With PBE with saddles, we obtain for Cu–0.15% Zr with a grain size of 150 nm and Σ5(310) grain boundaries a solute concentration in the grain interior of 0.073 at%, a ΔE_seg of -1.63 eV and a log10 TTF (hours) of 6.39.